| Crystal | Symmetry | Functional | Remark | ΔE_mix vs. P4/mmm LiCa2NSe and P4/mmm LiCa2PSe [meV atom⁻¹] |
|---|---|---|---|---|
| Li2Ca4PNSe2 | I4/mmm, #139 | PBEsol | doubtful: the cell and its end members may not have kept one structure | -18.75 |